DFT results

Formula  Case  Functional  Result
second transition state in the aqueous oxidation of the Si-H bond of SiH(GeH3)2-H (a cluster model of SiGe) by HO2⁻  3 further explicit waters, etchant at 1 mol/L, multistep oxidation; at this point: H-O forms, Si-H breaks, O-O breaks and H transfer  B3LYP-D4/C-PCM  Si-H distance (bond to the leaving group) 1.611 Å; magnitude of the imaginary frequency 638 cm-1
second transition state in the aqueous cleavage of the Si-H bond of Si(GeH3)F2-H (a cluster model of SiGe) by F⁻  3 further explicit waters, etchant at 1 mol/L, associative path; at this point: Si-O forms and Si-F breaks  B3LYP-D4/C-PCM  Si-H distance (bond to the leaving group) 1.483 Å; magnitude of the imaginary frequency 33 cm-1; Si-O distance (forming bond) 3.295 Å; angle between the forming bond and the bond to the leaving group 88 degrees
second intermediate in the aqueous cleavage of the Si-H bond of Si(OSiH3)3-H (a cluster model of silicon's native oxide) by H2F3⁻  3 further explicit waters, etchant at 1 mol/L, associative path; at this point: adduct  B3LYP-D4/C-PCM  Si-H distance (bond to the leaving group) 1.507 Å
first transition state in the aqueous cleavage of the Si-H bond of Si(SiH3)(CH3)(OH)-H (a cluster model of silicon with carbon) by OH⁻  3 further explicit waters, etchant at 1 mol/L, associative path; at this point: Si-O forms  B3LYP-D4/C-PCM  Si-H distance (bond to the leaving group) 1.518 Å; magnitude of the imaginary frequency 135 cm-1; Si-O distance (forming bond) 2.385 Å; angle between the forming bond and the bond to the leaving group 172 degrees
the second transition state in the aqueous cleavage of the Si-H bond of Si(OSiH3)3-H (a cluster model of silicon's native oxide) by HF2⁻  3 further explicit waters, etchant at 1 mol/L, associative path; at this point: Si-O breaks  B3LYP-D4/C-PCM  Si-H distance (bond to the leaving group) 1.481 Å; magnitude of the imaginary frequency 65 cm-1
intermediate in the aqueous cleavage of the Si-H bond of Si(SiH3)(OH)2-H (a cluster model of silicon) by water  3 further explicit waters, in pure water, associative path; at this point: adduct  B3LYP-D4/C-PCM  Si-H distance (bond to the leaving group) 1.561 Å
second transition state in the aqueous cleavage of the Si-H bond of Si(NH2)3-H (a cluster model of hydrogen-rich nitride or polysilazane) by OH⁻  3 further explicit waters, etchant at 1 mol/L, associative path; at this point: Si-H breaks  B3LYP-D4/C-PCM  Si-H distance (bond to the leaving group) 2.307 Å; magnitude of the imaginary frequency 358 cm-1
Si(OSiH3)2(SiH3)-H in aqueous solution  reactant state, dash marks the bond to be attacked  B3LYP-D4/C-PCM  Si-H distance (bond to the leaving group) 1.479 Å
the second transition state in the aqueous oxidation of the Si-H bond of SiH2(GeH3)-H (a cluster model of SiGe) by H2O2  3 further explicit waters, etchant at 1 mol/L, multistep oxidation; at this point: H-O forms, Si-H breaks and O-O breaks  B3LYP-D4/C-PCM  Si-H distance (bond to the leaving group) 1.547 Å; magnitude of the imaginary frequency 566 cm-1
first intermediate in the aqueous cleavage of the Si-H bond of SiH(SiH3)2-H (a cluster model of silicon) by OH⁻  4 further explicit waters, etchant at 1 mol/L, associative path; at this point: adduct  B3LYP-D4/C-PCM  Si-H distance (bond to the leaving group) 1.593 Å; Si-O distance (new bond) 1.915 Å; angle between the new bond and the bond to the leaving group 177 degrees
the second transition state in the aqueous cleavage of the Si-H bond of Si(OSiH3)3-H (a cluster model of silicon's native oxide) by HO2⁻ (keeping its O-O bond)  3 further explicit waters, etchant at 1 mol/L, associative path; at this point: Si-H breaks and H transfer  B3LYP-D4/C-PCM  Si-H distance (bond to the leaving group) 1.984 Å; magnitude of the imaginary frequency 838 cm-1
gaseous SiH3(SiMe3)  name: (trimethylsilyl)silane  ωB97X-D3(BJ)  Si-H distance (center to ligand) 1.492 Å; Si-Si distance 2.335 Å; H-Si-H angle (at the central atom) 108 degrees; H-Si-Si angle (at the central atom) 111 degrees